Task: estimate the rev-vdW-DF2 result for the reaction Co(iPr-amd)2(g) + 4 SiH3Cl(g) → CoSi2(s) + 2 CH3CCH(g) + 2 SiCl2(g) + 4 CH3CN(g) + C2H4(g) + 11 H2(g) (iPr-amd: N,N'-diisopropylacetamidinate) (remark: this method missed its lab check, putting depositions too far uphill).
Answer: ZPE-uncorrected reaction energy (electronic energies only) 11.21 eV, reaction free energy at 200 °C with each gas at 1 bar -0.96 eV, reaction free energy at 300 °C with each gas at 1 bar -3.09 eV and reaction free energy at 400 °C with each gas at 1 bar -5.23 eV

Q: What does r2SCAN+rVV10//rev-vdW-DF2 give for the reaction 9/2 Mo3Si(s) + Mo(CO)6(g) → 1/2 Mo5Si3(s) + 6 Mo2C(s) + 3 SiO2(s) (remark: this method missed its lab check, putting depositions too far uphill)?
A: The ZPE-uncorrected reaction energy (electronic energies only) is -16.93 eV, the reaction free energy at 200 °C with each gas at 1 bar is -15.17 eV, the reaction free energy at 300 °C with each gas at 1 bar is -14.79 eV and the reaction free energy at 400 °C with each gas at 1 bar is -14.42 eV.

Q: What does optB88-vdW//rev-vdW-DF2 give for the reaction 1/2 [NiCl2]2(g) + 6 SiH2I2(g) → NiSi2(s) + 3 SiI4(g) + SiCl2(g) + 6 H2(g) (remark: this method missed its lab check, putting depositions too far uphill)?
A: The ZPE-uncorrected reaction energy (electronic energies only) is -2.13 eV, the reaction free energy at 200 °C with each gas at 1 bar is -3.53 eV, the reaction free energy at 300 °C with each gas at 1 bar is -3.78 eV and the reaction free energy at 400 °C with each gas at 1 bar is -4.04 eV.

Task: estimate the r2SCAN+rVV10//rev-vdW-DF2 result for the reaction Ir(C2H4)2Cp(g) + 9 NH3(g) → Ir(s) + 9 HCN(g) + 31/2 H2(g) (remark: this method missed its lab check, putting depositions too far uphill).
Answer: ZPE-uncorrected reaction energy (electronic energies only) 20.33 eV, reaction free energy at 200 °C with each gas at 1 bar 7.66 eV, reaction free energy at 300 °C with each gas at 1 bar 5.75 eV and reaction free energy at 400 °C with each gas at 1 bar 3.79 eV

Q: What does r2SCAN+rVV10//rev-vdW-DF2 give for the reaction Ti(C6H6)2(g) + 3 Al(CH3)3(g) → Al3Ti(s) + 7/2 C6H6(g) + 9 H2(g) (remark: this method missed its lab check, putting depositions too far uphill)?
A: The ZPE-uncorrected reaction energy (electronic energies only) is 2.83 eV, the reaction free energy at 200 °C with each gas at 1 bar is -2.02 eV, the reaction free energy at 300 °C with each gas at 1 bar is -2.76 eV and the reaction free energy at 400 °C with each gas at 1 bar is -3.52 eV.

Task: estimate the optB88-vdW//rev-vdW-DF2 result for the reaction RhCp(CO)2(g) + 5 HCOOH(g) → Rh(s) + 12 CO(g) + 15/2 H2(g) (remark: this method missed its lab check, putting depositions too far uphill).
Answer: ZPE-uncorrected reaction energy (electronic energies only) 12.08 eV, reaction free energy at 200 °C with each gas at 1 bar 1.05 eV, reaction free energy at 300 °C with each gas at 1 bar -0.81 eV and reaction free energy at 400 °C with each gas at 1 bar -2.68 eV

Q: What does rev-vdW-DF2 give for the reaction 3 Mo(CO)6(g) + SiH4(g) → Mo3Si(s) + 18 CO(g) + 2 H2(g) (remark: this method missed its lab check, putting depositions too far uphill)?
A: The ZPE-uncorrected reaction energy (electronic energies only) is 13.79 eV, the reaction free energy at 200 °C with each gas at 1 bar is 2.02 eV, the reaction free energy at 300 °C with each gas at 1 bar is -0.21 eV and the reaction free energy at 400 °C with each gas at 1 bar is -2.42 eV.

Q: What does optB88-vdW//rev-vdW-DF2 give for the reaction CoH(PF3)4(g) + SiH3N(CH3)2(g) → CoSi(s) + 4 PF3(g) + CH3NCH2(g) + 5/2 H2(g) (remark: this method missed its lab check, putting depositions too far uphill)?
A: The ZPE-uncorrected reaction energy (electronic energies only) is 2.36 eV, the reaction free energy at 200 °C with each gas at 1 bar is -1.90 eV, the reaction free energy at 300 °C with each gas at 1 bar is -2.68 eV and the reaction free energy at 400 °C with each gas at 1 bar is -3.46 eV.

Task: estimate the r2SCAN+rVV10//rev-vdW-DF2 result for the reaction 9 Mo(s) + SiH(CH3)3(g) → Mo3Si(s) + 3 Mo2C(s) + 5 H2(g) (remark: not checked against measurements).
Answer: ZPE-uncorrected reaction energy (electronic energies only) -0.13 eV, reaction free energy at 200 °C with each gas at 1 bar -3.01 eV, reaction free energy at 300 °C with each gas at 1 bar -3.42 eV and reaction free energy at 400 °C with each gas at 1 bar -3.84 eV

Q: What does r2SCAN+rVV10//rev-vdW-DF2 give for the reaction Ru(CO)5(g) → Ru(s) + 5/2 C(s) + 5/2 CO2(g) (remark: this method missed its lab check, putting depositions too far uphill)?
A: The ZPE-uncorrected reaction energy (electronic energies only) is -3.01 eV, the reaction free energy at 200 °C with each gas at 1 bar is -3.42 eV, the reaction free energy at 300 °C with each gas at 1 bar is -3.51 eV and the reaction free energy at 400 °C with each gas at 1 bar is -3.60 eV.

Task: estimate the optB88-vdW//rev-vdW-DF2 result for the reaction NbF$_{5}$(g) + 13/2 SiH$_{2}$I$_{2}$(g) → NbSi$_{2}$(s) + 5/4 SiF$_{4}$(g) + 13/4 SiI$_{4}$(g) + 13/2 H$_{2}$(g) (remark: this method missed its lab check, putting depositions too far uphill).
Answer: ZPE-uncorrected reaction energy (electronic energies only) -3.25 eV, reaction free energy at 200 °C with each gas at 1 bar -4.36 eV, reaction free energy at 300 °C with each gas at 1 bar -4.56 eV and reaction free energy at 400 °C with each gas at 1 bar -4.77 eV

Task: estimate the r2SCAN+rVV10//rev-vdW-DF2 result for the reaction TiCl4(g) + 9/2 SiH3Cl(g) → TiSi(s) + 3/2 SiHCl3(g) + 2 SiCl2(g) + 6 H2(g) (remark: this method missed its lab check, putting depositions too far uphill).
Answer: ZPE-uncorrected reaction energy (electronic energies only) 3.14 eV, reaction free energy at 200 °C with each gas at 1 bar 0.76 eV, reaction free energy at 300 °C with each gas at 1 bar 0.33 eV and reaction free energy at 400 °C with each gas at 1 bar -0.12 eV

Task: estimate the optB88-vdW//rev-vdW-DF2 result for the reaction of MoO$_{2}$I$_{2}$ gas with 3 CH$_{3}$CH(CH$_{3}$)OH gas to form solid molybdenum, 3 CH$_{3}$C(CH$_{3}$)O(g), 2 H$_{2}$O(g) and 2 HI(g) (remark: this method missed its lab check, putting depositions too far uphill).
Answer: ZPE-uncorrected reaction energy (electronic energies only) 2.98 eV, reaction free energy at 200 °C with each gas at 1 bar 0.32 eV, reaction free energy at 300 °C with each gas at 1 bar -0.15 eV and reaction free energy at 400 °C with each gas at 1 bar -0.62 eV

Q: What does r2SCAN+rVV10//rev-vdW-DF2 give for the reaction Ru(PhEt)(chd)(g) + 14 O2(g) → Ru(s) + 14 CO2(g) + 9 H2(g) (PhEt: ethylbenzene, chd: 1,3-cyclohexadiene) (remark: this method missed its lab check, putting depositions too far uphill)?
A: The ZPE-uncorrected reaction energy (electronic energies only) is -53.68 eV, the reaction free energy at 200 °C with each gas at 1 bar is -59.32 eV, the reaction free energy at 300 °C with each gas at 1 bar is -60.23 eV and the reaction free energy at 400 °C with each gas at 1 bar is -61.17 eV.

Q: What does r2SCAN+rVV10//rev-vdW-DF2 give for the reaction 3 RhCp(CO)2(g) + 4 SiH4(g) → Rh3Si4(s) + 3 CpH(g) + 6 CO(g) + 13/2 H2(g) (remark: this method missed its lab check, putting depositions too far uphill)?
A: The ZPE-uncorrected reaction energy (electronic energies only) is -1.50 eV, the reaction free energy at 200 °C with each gas at 1 bar is -6.83 eV, the reaction free energy at 300 °C with each gas at 1 bar is -7.86 eV and the reaction free energy at 400 °C with each gas at 1 bar is -8.89 eV.

Task: estimate the r2SCAN+rVV10//rev-vdW-DF2 result for the reaction 3 Al(CH3CH(CH2)CH3)3(g) + 1/2 [Cu(iPr-amd)]2(g) → CuAl2(s) + Al(CH3CH(CH2)CH3)2(iPr-amd)(g) + 7 CH3C(CH2)CH3(g) + 7/2 H2(g) (iPr-amd: N,N'-diisopropylacetamidinate) (remark: this method missed its lab check, putting depositions too far uphill).
Answer: ZPE-uncorrected reaction energy (electronic energies only) 2.73 eV, reaction free energy at 200 °C with each gas at 1 bar -3.84 eV, reaction free energy at 300 °C with each gas at 1 bar -5.00 eV and reaction free energy at 400 °C with each gas at 1 bar -6.17 eV

Task: estimate the RPBE//rev-vdW-DF2 result for the reaction CoCp(CO)2(g) + AlI3(g) + 5/2 H2(g) → CoAl(s) + CH3CHCH2(g) + C2H4(g) + 2 CO(g) + 3/2 I2(g) (remark: this method missed its lab check, putting depositions too far uphill).
Answer: ZPE-uncorrected reaction energy (electronic energies only) 2.12 eV, reaction free energy at 200 °C with each gas at 1 bar 1.46 eV, reaction free energy at 300 °C with each gas at 1 bar 1.27 eV and reaction free energy at 400 °C with each gas at 1 bar 1.09 eV

Q: What does r2SCAN+rVV10//rev-vdW-DF2 give for the reaction NiCp(NO)(g) + 4 SiHCl3(g) + 4 H2(g) → NiSi(s) + CpH(g) + 3 SiCl2(g) + 6 HCl(g) + NH3(g) + H2O(g) (remark: this method missed its lab check, putting depositions too far uphill)?
A: The ZPE-uncorrected reaction energy (electronic energies only) is 5.63 eV, the reaction free energy at 200 °C with each gas at 1 bar is 3.37 eV, the reaction free energy at 300 °C with each gas at 1 bar is 2.84 eV and the reaction free energy at 400 °C with each gas at 1 bar is 2.32 eV.

Task: estimate the rev-vdW-DF2 result for the reaction Al(CH3)2Cl(g) → 1/6 Al4C3(s) + 1/3 AlCl3(s) + 3/2 CH4(g) (remark: this method missed its lab check, putting depositions too far uphill).
Answer: ZPE-uncorrected reaction energy (electronic energies only) -1.28 eV, reaction free energy at 200 °C with each gas at 1 bar -1.12 eV, reaction free energy at 300 °C with each gas at 1 bar -1.09 eV and reaction free energy at 400 °C with each gas at 1 bar -1.06 eV

Q: What does RPBE//rev-vdW-DF2 give for the reaction Ir(CH2CHCHCH2)Cp(g) → Ir(s) + 25/4 C(s) + 11/4 CH4(g) (remark: this method missed its lab check, putting depositions too far uphill)?
A: The ZPE-uncorrected reaction energy (electronic energies only) is -4.21 eV, the reaction free energy at 200 °C with each gas at 1 bar is -5.20 eV, the reaction free energy at 300 °C with each gas at 1 bar is -5.38 eV and the reaction free energy at 400 °C with each gas at 1 bar is -5.56 eV.

Task: estimate the r2SCAN+rVV10//rev-vdW-DF2 result for the reaction 1/2 [CoCl2]2(g) + 2 AlI3(g) → Co(s) + 2 AlClI2(g) + I2(g) (remark: this method missed its lab check, putting depositions too far uphill).
Answer: ZPE-uncorrected reaction energy (electronic energies only) -0.27 eV, reaction free energy at 200 °C with each gas at 1 bar -0.48 eV, reaction free energy at 300 °C with each gas at 1 bar -0.52 eV and reaction free energy at 400 °C with each gas at 1 bar -0.56 eV

Q: What does optB88-vdW//rev-vdW-DF2 give for the reaction 1/3 [CuCl]3(g) → Cu(s) + 1/2 Cl2(g) (remark: this method missed its lab check, putting depositions too far uphill)?
A: The ZPE-uncorrected reaction energy (electronic energies only) is 0.66 eV, the reaction free energy at 200 °C with each gas at 1 bar is 0.63 eV, the reaction free energy at 300 °C with each gas at 1 bar is 0.62 eV and the reaction free energy at 400 °C with each gas at 1 bar is 0.61 eV.

Q: What does r2SCAN+rVV10//rev-vdW-DF2 give for the reaction WOF4(g) + 5 SiH3Cl(g) → WSi2(s) + 2 SiF2(g) + SiO(g) + 5 H2(g) + 5 HCl(g) (remark: this method missed its lab check, putting depositions too far uphill)?
A: The ZPE-uncorrected reaction energy (electronic energies only) is 4.72 eV, the reaction free energy at 200 °C with each gas at 1 bar is 0.29 eV, the reaction free energy at 300 °C with each gas at 1 bar is -0.56 eV and the reaction free energy at 400 °C with each gas at 1 bar is -1.41 eV.

Q: What does optB88-vdW//rev-vdW-DF2 give for MoO$_{2}$Br$_{2}$(g) + 3 SiH$_{4}$(g) → MoSi$_{2}$(s) + SiBr$_{2}$(g) + 4 H$_{2}$(g) + 2 H$_{2}$O(g) (remark: this method missed its lab check, putting depositions too far uphill)?
A: The ZPE-uncorrected reaction energy (electronic energies only) is -0.67 eV, the reaction free energy at 200 °C with each gas at 1 bar is -2.12 eV, the reaction free energy at 300 °C with each gas at 1 bar is -2.45 eV and the reaction free energy at 400 °C with each gas at 1 bar is -2.80 eV.